First-principles data

C4H4Li2O6 (lithium tartrate) in C2221 (at 300 kelvin) was studied in r2SCAN+rVV10, where its frequency at 50% cumulative lattice thermal conductivity for 100 nm grains equals 66 cm-1 and its frequency at 90% cumulative lattice thermal conductivity for 100 nm grains equals 201 cm-1. Within r2SCAN+U, Ga2MoO6Sc in C2/c (remark: without LO-TO splitting) is found to have a top zone-centre optical mode of 737 cm-1. Fe2O13Ru2Sr8 in C2/m (at 300 kelvin) was studied in r2SCAN+U, where its median mean free path Λ of thermal energy carriers equals 32 nm, its median velocity of the phonons responsible for heat conduction equals 3.0 km/s and its median heat-carrier lifetime equals 10 ps. BaYAgS3 in Cmcm (at 300 K) was studied in DFT-r2SCAN, where its median vg (heat carriers, highest-κ direction) equals 2.0 km/s and its median heat-carrier lifetime in the most thermally conductive direction equals 6.1 ps. Within DFT-PBEsol, CrPt8 in I4/mmm is found to have a majority-spin plasma energy of 4.5 eV, a majority-spin density of states at the Fermi level of 1.07 per eV per atom, a majority-spin electron–phonon coupling constant λ of 0.55, a λtr (majority spin) of 0.58, a spin-resolved plasma frequency (minority channel) of 4.3 eV and a Fermi-level DOS of minority-spin electrons of 0.49 per eV per atom. Within DFT-r2SCAN, AuCr2Se4 in Fd-3m is found to have a maximum phonon frequency of 269 cm-1, an average phonon frequency of 158 cm-1, a ΘD from the first moment of the phonon DOS of 303 K, a largest phonon band gap of 0 cm-1, an E_ZPE of 29.3 meV atom⁻¹ and a cv at 298 K of 0.268 kJ/(kg K). Within HSE06 + spin-orbit coupling, holes in AsO5P in C2/c is found to have a Seebeck coefficient (1e+18 cm⁻³ doping, 900 K) of 855 uV/K, a Seebeck coefficient (1e+19 cm⁻³ doping, 900 K) of 657 uV/K, a Seebeck coefficient (1e+20 cm⁻³ doping, 900 K) of 459 uV/K and a Seebeck coefficient (1e+21 cm⁻³ doping, 900 K) of 264 uV/K. Ag2BeSnTe4 in I-42m was studied in r2SCAN+rVV10, where its average frequency weighted by the Ag partial VDOS equals 83 cm-1, its average frequency weighted by the Be partial VDOS equals 386 cm-1, its average frequency weighted by the Sn partial VDOS equals 124 cm-1 and its average frequency weighted by the Te partial VDOS equals 108 cm-1. Within DFT-r2SCAN, CuPS3 in P42/mnm (at 600 kelvin) is found to have a κL along a in a single 100 nm grain of 0.98 W/m-K, a phonon thermal conductivity in the b direction inside one 100 nm grain of 0.98 W/m-K and a κL along c in a single 100 nm grain of 1.2 W/m-K. N8Si6Sr in Imm2 was studied in DFT-r2SCAN, where its max. longitudinal piezo coefficient e equals 1.24 C m⁻², its longitudinal d_max equals 4.0 pC/N, its highest piezoelectric d constant for shear deformation equals 6.4 pC/N, its absolute value of the hydrostatic piezoelectric charge coefficient equals 4.4 pC/N, its maximum longitudinal piezoelectric voltage coefficient equals 33.3 mV m/N and its largest electromechanical coupling k_t² equals 3.7 %. Holes in epsilon-vanadyl phosphate in Cc was studied in HSE06 + spin-orbit coupling, where its (S²σ/τ)_max at T = 300 K equals 18 ×10¹⁰ W/(m K² s), its (S²σ/τ)_max at T = 600 K equals 25 ×10¹⁰ W/(m K² s) and its (S²σ/τ)_max at T = 900 K equals 27 ×10¹⁰ W/(m K² s). Within DFT-r2SCAN, AuCuGa4 in P4/mmm is found to have an rms vibrational amplitude of copper along a single axis at T = 298 K of 0.104 angstrom, an rms vibrational amplitude of gold along a single axis at T = 298 K of 0.109 angstrom and an rms vibrational amplitude of gallium along a single axis at T = 298 K of 0.106 angstrom. Ca5MnSe6 in C2/m was studied in r2SCAN+rVV10, where its rms vibrational amplitude of calcium along a single axis at T = 0 K equals 0.051 angstrom, its rms vibrational amplitude of manganese along a single axis at T = 0 K equals 0.057 angstrom and its rms vibrational amplitude of selenium along a single axis at T = 0 K equals 0.043 angstrom. Within DFT-r2SCAN, C 1s in diyttrium carbide electride in R-3m (reference: graphite, in space group 194) is found to have a binding energy with respect to EF of 281.20 eV, a XPS binding energy shift of -3.20 eV, an initial-state contribution to the binding energy shift of -1.80 eV and a final-state contribution to the core-level shift of -1.40 eV. MoRhTa2 in Fm-3m was studied in PBEsol + spin-orbit coupling, where its energy below which phonons contribute half of the electrical resistivity at 77 K equals 13 meV. Ba2I2O in Ibam (at 600 kelvin) was studied in r2SCAN+rVV10, where its frequency at 50% cumulative lattice thermal conductivity for 100 nm grains equals 35 cm-1 and its frequency at 90% cumulative lattice thermal conductivity for 100 nm grains equals 291 cm-1. Within r2SCAN+U+rVV10, MoO2 (molybdenum dioxide) in R3m (at 600 kelvin) is found to have a median vg (heat carriers, highest-κ direction) of 4.3 km/s and a median heat-carrier lifetime in the most thermally conductive direction of 8.7 ps. Ba6O18Sc2W3 in R-3m was studied in DFT-r2SCAN, where its mean longitudinal optical phonon energy equals 65 meV. Within DFT-r2SCAN, BaAl(BO3)F2 (BABF) in P-62c (at 300 kelvin) is found to have a frequency at 50% cumulative lattice thermal conductivity for 100 nm grains of 80 cm-1 and a frequency at 90% cumulative lattice thermal conductivity for 100 nm grains of 405 cm-1. Ca2CdPt2 in Immm was studied in PBEsol + spin-orbit coupling, where its energy below which phonons contribute half of the electrical resistivity at 77 K equals 9.3 meV. Within r2SCAN+rVV10, La2OTe2 in Ibam is found to have an average frequency weighted by the La partial VDOS of 110 cm-1, an average frequency weighted by the O partial VDOS of 318 cm-1 and an average frequency weighted by the Te partial VDOS of 95 cm-1. MgNiGeO4 in Imma was studied in r2SCAN+U (remark: without LO-TO splitting), where its top zone-centre optical mode equals 767 cm-1. tetragonal pentatungsten trisilicide (at 300 kelvin) was studied in DFT-r2SCAN (remark: metallic, and in good metals electrons carry most of the heat; the lattice part leaves out scattering by electrons, so may be too high), where its phononic part of the thermal conductivity equals 12 W/m-K, its isotopically pure κph equals 13 W/m-K, its lattice thermal conductivity at a grain size of 100 nm equals 7.0 W/m-K, its lattice thermal diffusivity equals 4.7 mm²/s, its isochoric heat capacity per unit volume equals 2.59 MJ/(m³ K) and its heat-capacity-weighted anharmonic phonon linewidth as a percentage of frequency equals 0.65. Within DFT-r2SCAN, Mg3ZnO4 in Cm is found to have a vibrational Helmholtz free energy at 50 K of 71 meV atom⁻¹, a vibrational Helmholtz free energy at 100 K of 70 meV atom⁻¹, a vibrational Helmholtz free energy at 200 K of 64 meV atom⁻¹, a vibrational Helmholtz free energy at 298 K of 50 meV atom⁻¹, a vibrational Helmholtz free energy at 600 K of -26 meV atom⁻¹ and a vibrational Helmholtz free energy at 1000 K of -183 meV atom⁻¹. Mg2NbN3 in C2/m was studied in DFT-r2SCAN (remark: has imaginary modes), where its electronic contribution to the dielectric constant equals 8.35, its refr. index equals 2.89, its refractive index anisotropy (Δn) equals 0.454, its normal-incidence reflectivity from ε∞ equals 0.236, its electronic polarizability volume equals 10.6 Å³ per formula unit and its highest polar LO phonon frequency equals 716 cm-1. Within r2SCAN+rVV10, IrSbSe4 in C2/m is found to have a maximum phonon frequency of 245 cm-1, a highest LO phonon frequency at Γ of 243 cm-1, an average phonon frequency of 161 cm-1, a ΘD from the first moment of the phonon DOS of 308 K, a largest phonon band gap of 0 cm-1 and an E_ZPE of 29.9 meV atom⁻¹. Sr3SiO5 (tristrontium silicate) in P4/ncc was studied in DFT-r2SCAN (remark: without LO-TO splitting), where its top zone-centre optical mode equals 994 cm-1. Within r2SCAN+U, Mn4O8Zn in R-3m is found to have an rms vibrational amplitude of zinc along a single axis at T = 0 K of 0.045 angstrom, an rms vibrational amplitude of manganese along a single axis at T = 0 K of 0.039 angstrom and an rms vibrational amplitude of oxygen along a single axis at T = 0 K of 0.052 angstrom. Dy3GaS6 in Cmc21 (at 600 kelvin) was studied in DFT-r2SCAN, where its frequency at 50% cumulative lattice thermal conductivity for 100 nm grains equals 43 cm-1 and its frequency at 90% cumulative lattice thermal conductivity for 100 nm grains equals 109 cm-1. double perovskite O6RuSr2Tb was studied in DFT-r2SCAN, where its dNN(Ru–O) equals 1.96 angstrom, its dNN(Tb–O) equals 2.23 angstrom and its dNN(Sr–O) equals 2.53 angstrom. Within DFT-r2SCAN, Hf3Ni4Sb2As2 in I-42m (at 600 K) is found to have a phononic part of the thermal conductivity of 3.2 W/m-K, an isotopically pure κph of 3.2 W/m-K, a lattice thermal conductivity at a grain size of 100 nm of 2.3 W/m-K, a lattice thermal diffusivity of 1.5 mm²/s, an isochoric heat capacity per unit volume of 2.21 MJ/(m³ K) and a heat-capacity-weighted anharmonic phonon linewidth as a percentage of frequency of 1.8. Within r2SCAN + spin-orbit coupling, conduction-band electrons in LaYO3 (lanthanum yttrium oxide) in Ibca is found to have a Seebeck coefficient (1e+18 cm⁻³ doping, 300 K) of -432 uV/K, a Seebeck coefficient (1e+19 cm⁻³ doping, 300 K) of -240 uV/K, a Seebeck coefficient (1e+20 cm⁻³ doping, 300 K) of -87 uV/K and a Seebeck coefficient (1e+21 cm⁻³ doping, 300 K) of -22 uV/K.